Computed values

## CsRbNa2Ti2O6 in Amm2
HSE06 hybrid DFT results
volume: 15 Å³ per atom

## delafossite YCuO2 in R-3m, +1% uniaxial strain along [11-20]
r2SCAN meta-GGA results
volume: 15 Å³ per atom